LDA gives manganese chromium aluminum boride (MnCr3Al2B4) (space group No. 8) a density of states within about 0.4 eV of the Fermi energy of 0.428 states/eV per atom.
LDA predicts that PtSSe (space group No. 156) (remark: doubtful: it relaxed to a cell whose proportions differ from the given one's by over 8%) has a density of states within about 0.4 eV of the Fermi energy of 0.250 states/eV per atom.
PBEsol predicts that InBiSbTe (space group No. 2) has a density of states within about 0.4 eV of the Fermi energy of 0.358 states/eV per atom and an energy relative to the composition-weighted average of InSb2Te and InBi2Te in their P-1 forms of -10.73 meV per atom.
HSEsol predicts that rhodium silicide (RhSi2) (space group No. 225) has a density of states within about 0.4 eV of the Fermi energy of 0.233 states/eV per atom.
PBEsol gives yttrium gallium silicide (Y2GaSi2) (space group No. 12) a density of states within about 0.4 eV of the Fermi energy of 0.477 states/eV per atom and a highest Γ-point phonon frequency of the simulation cell of 385.4 1/cm.
r2SCAN+SOC gives titanium niobium carbide (Ti7NbC4) (space group No. 160) a density of states within about 0.4 eV of the Fermi energy of 0.548 states/eV per atom.
r2SCAN gives Co2Pd5Pt (space group I4/mmm) a density of states within about 0.4 eV of the Fermi energy of 0.890 states/eV per atom, a spin polarization near the Fermi level of -42.65 %, a highest Γ-point phonon frequency of the simulation cell of 256.4 1/cm and a maximum local spin moment of 2.364 μ_B.
PBEsol predicts that Pd3Au3Cu3In2Sn (space group No. 2) has a density of states within about 0.4 eV of the Fermi energy of 0.375 states/eV per atom, a GH of 32.17 GPa, a Hill Young's modulus EH of 90.16 GPa, a highest Γ-point phonon frequency of the simulation cell of 198.3 1/cm, an energy relative to the composition-weighted average of PdAuCuIn and PdAuCuSn in their Pmmm forms of -0.400 meV per atom and a Poisson's ratio νH in the Hill approximation of 0.402.
r2SCAN predicts that La6Pb3O2 (space group I4/mmm) has a density of states within about 0.4 eV of the Fermi energy of 0.507 states/eV per atom.
HSE06 gives cobalt silicide (CoSi2) (space group No. 64) a density of states within about 0.4 eV of the Fermi energy of 0.197 states/eV per atom.
LDA predicts that TaVPd2 (space group P4mm) has a density of states within about 0.4 eV of the Fermi energy of 0.881 states/eV per atom.
HSE06 predicts that scandium silicide (Sc4Si3) (space group No. 220) has a density of states within about 0.4 eV of the Fermi energy of 0.365 states/eV per atom.
rSCAN predicts that the Ca-La-Pb compound CaLaPb6 (space group No. 225) has a density of states within about 0.4 eV of the Fermi energy of 0.496 states/eV per atom.
AM05 predicts that CoFe3Cu (space group P2/m) has a density of states within about 0.4 eV of the Fermi energy of 1.145 states/eV per atom, a spin polarization near the Fermi level of -20.37 % and a maximum local spin moment of 2.396 μ_B.
TM predicts that the Nb-V-W compound NbVW (space group No. 164) has a density of states within about 0.4 eV of the Fermi energy of 1.112 states/eV per atom and an energy relative to the composition-weighted average of V2W and Nb2W in their P-3m1 forms of 27.49 meV per atom.
HSE06 predicts that ordered RhCo2Al0.5Ga2.5 (space group No. 139) has a density of states within about 0.4 eV of the Fermi energy of 0.292 states/eV per atom, a spin polarization near the Fermi level of -30.21 % and a maximum local spin moment of 1.373 μ_B.
r2SCAN+rVV10 predicts that scandium manganese ruthenium silicide (ScMnRuSi2) (space group No. 119) has a density of states within about 0.4 eV of the Fermi energy of 0.364 states/eV per atom, a spin polarization near the Fermi level of 15.27 %, a maximum local spin moment of 3.035 μ_B and an energy relative to the composition-weighted average of ScMn2Si2 and ScRu2Si2 in their I4/mmm forms of -37.14 meV per atom.
HSE06 predicts that HfVN2 (space group P-6) has a density of states within about 0.4 eV of the Fermi energy of 0.490 states/eV per atom.
LDA predicts that the V-Mo-Pt compound VMoPt4 (space group No. 47) has a density of states within about 0.4 eV of the Fermi energy of 0.674 states/eV per atom.
HSE06 predicts that the Ru-Al compound RuAl (space group No. 166) has a density of states within about 0.4 eV of the Fermi energy of 0.575 states/eV per atom.
PBEsol predicts that ordered Ba0.5Sr0.5NiSi (space group No. 74) has a density of states within about 0.4 eV of the Fermi energy of 0.698 states/eV per atom, a GH of 18.17 GPa, a Hill Young's modulus EH of 44.40 GPa, a highest Γ-point phonon frequency of the simulation cell of 360.5 1/cm, an energy relative to the composition-weighted average of BaNiSi and SrNiSi in their P4/nmm forms of -0.548 meV per atom and a Poisson's ratio νH in the Hill approximation of 0.222.
PBEsol gives barium iron lead selenide (Ba3Fe2PbSe9) (space group No. 164) a density of states within about 0.4 eV of the Fermi energy of 0.782 states/eV per atom, a spin polarization near the Fermi level of -40.32 %, a GH of 5.46 GPa, a Hill Young's modulus EH of 15.67 GPa, an elastic modulus C11 of 56.51 GPa and an elastic modulus C12 of 48.59 GPa.
LDA predicts that the Ir-Zn-Ga compound Ir2ZnGa (space group No. 139) has a density of states within about 0.4 eV of the Fermi energy of 0.307 states/eV per atom.
SCAN+rVV10 gives Ta6CN5 (space group No. 162) a density of states within about 0.4 eV of the Fermi energy of 0.251 states/eV per atom.
HSE06 predicts that strontium gold copper silicide (SrAuCuSi2) (space group No. 22) has a density of states within about 0.4 eV of the Fermi energy of 0.264 states/eV per atom.
LDA predicts that the Zr-Li-Ag compound Zr4LiAg (space group No. 123) has a density of states within about 0.4 eV of the Fermi energy of 0.896 states/eV per atom.
HSE06 predicts that Sc6N3S2O (space group No. 12) has a density of states within about 0.4 eV of the Fermi energy of 0.245 states/eV per atom.
LDA gives NiPdZn10 (space group C2/m) a density of states within about 0.4 eV of the Fermi energy of 0.256 states/eV per atom.
HISS predicts that titanium cobalt nitride (Ti2CoN) (space group No. 63) has a density of states within about 0.4 eV of the Fermi energy of 0.465 states/eV per atom.
HSE06 gives iron nitride (Fe3N2) (space group No. 139) (+1.5% uniaxial deformation along [100], cell otherwise fixed) (remark: not the ground state) a density of states within about 0.4 eV of the Fermi energy of 0.327 states/eV per atom, a maximum local spin moment of 3.769 μ_B, a strain energy of 2.440 meV per atom and a stress along the uniaxial loading direction (positive for tension) of 4.584 GPa.
r2SCAN+D3(BJ)-ATM predicts that the Pt-Rh-Cu compound PtRhCu10 (space group No. 12) has a density of states within about 0.4 eV of the Fermi energy of 0.403 states/eV per atom.
vdW-DF-cx gives molybdenum sulfide (MoS2) (space group No. 166) a density of states within about 0.4 eV of the Fermi energy of 0.485 states/eV per atom.